According to r2SCAN molecular dynamics, one impact of a neutral 25 eV Ar atom on hydroxylated monoclinic HfO2(-111), with 2.3 terminal OH and 2.3 bridging OH per nm² (incident along the normal, on a line that passes 0.89 Å from O 1.8 Å below the top and 1.97 Å from O 1.3 Å below the top, slab at 0 K, depths below the host's highest atom, negative above it) (remark: one trajectory, not a mean) has an instantaneous penetration depth of the projectile at 37.8 fs of 1.05 Å, an instantaneous penetration depth of the projectile at 52.5 fs of 1.16 Å, an instantaneous penetration depth of the projectile at 94.5 fs of 0.29 Å, an instantaneous penetration depth of the projectile at 111 fs of -0.25 Å, an instantaneous penetration depth of the projectile at 127.5 fs of -0.83 Å and an instantaneous penetration depth of the projectile at 160.5 fs of -2.05 Å. At the r2SCAN+rVV10 level, the reaction O-B(OEt)2* + H2O → O-B(OH)(OEt)* + EtOH (co-reactant's ligand exchange; following O-H* + B(OEt)3 → O-B(OEt)2* + EtOH; the grafted B is bonded to one O of the surface) on α-cristobalite SiO2(101) with 4.9 single silanols per nm² (1.63 nm² cell) shows a new B-O bond length in the product of 1.38 Å and a new H-O bond length in the product of 0.98 Å. At the HSE06 level, Si on Zr's site next to a vacancy of O in monoclinic ZrO2 (space group P21/c) (charge +1, spin 1/2, on the O site with 3 Zr at a mean 2.09 Å, about C1 symmetry, nucleus: O with 4 Zr at 2.12 to 2.34 Å, 2.12 Å from the atom with the most spin) (remark: this charge is never the stable one) shows a ¹⁷O hyperfine coupling (Axx + Ayy + Azz)/3 of -8.88 MHz, a ¹⁷O anisotropic hfi parameter (A∥ − a)/2 of -1.69 MHz, a CQ(¹⁷O) of -0.62 MHz, a ηQ of 0.64, a spin-up minus spin-down electron count in the atom's Voronoi cell of 0.012 electrons and a s contribution to the site's PAW-sphere spin magnetisation of 0.001 electrons.